With r²SCAN+U+rVV10, we obtain for Rb$_2$KTiCl$_6$ (space group Immm) a theoretical minimum direct band gap of 1.64 eV.

With HSE06 hybrid DFT, we obtain for C$_{19}$H$_{18}$N$_2$O (space group Cc) a theoretical minimum direct band gap of 2.75 eV and a bandgap calculated with spin–orbit coupling (SOC) of 2.75 eV.

Calculations on C$_{12}$H$_{18}$Br$_2$N$_2$O$_2$ (space group P-1) with HSE06 hybrid DFT yield a theoretical minimum direct band gap of 2.69 eV and a bandgap calculated with spin–orbit coupling (SOC) of 2.59 eV.

Calculations on RbMnZrF$_7$ (space group Cmcm) with HSE06 hybrid DFT yield a theoretical minimum direct band gap of 6.01 eV.